Crystal; Symmetry; Case; Method; Surface formation energy [J/m^2]
ordered In₀.₅Ga₀.₅Bi(11-20) surface; P3m1; 4.7 Å film; GGA-PBE; 0.20
CaSO₄(110) surface; F-43m; 6.0 Å film; PBEsol+D3(BJ); 0.19